Si: the Si(001) surface with 1 Al and 3 N added, structure 550f35 by PBEsol => E − E$_{initial}$ -3.27 eV
HfO2: monoclinic HfO2 with 1 Cu, 1 F and 1 H added, and 1 O removed, in charge state +1, structure 11ff0f by r2SCAN => E − E$_{initial}$ -1.40 eV
SiC: 4H-SiC with 1 B, 2 C and 1 O added, and 1 Si removed, in charge state −1, structure 29fdfd by PBEsol => E − E$_{initial}$ -2.14 eV
Ru: the Ru(0001) surface with 1 N, 1 O, 1 Ru and 1 H added, structure a033c6 by PBEsol => E − E$_{initial}$ -1.38 eV
SiO2: α-quartz with 1 N and 2 Si added, and 1 O removed, in charge state −1, structure d25f5e by PBEsol => E − E$_{initial}$ -1.69 eV
Al2O3: α-Al2O3 with 1 F and 2 O added, in charge state −1, structure eea4b2 by PBEsol => E − E$_{initial}$ -0.11 eV
GaAs: GaAs with 1 B and 2 H added, and 1 Ga removed, in charge state −2, structure 8bfb3e by PBEsol => E − E$_{initial}$ 0.61 eV
InP: InP with 1 Si and 2 H added, and 2 In removed, structure 712825 by PBEsol => E − E$_{initial}$ 0.48 eV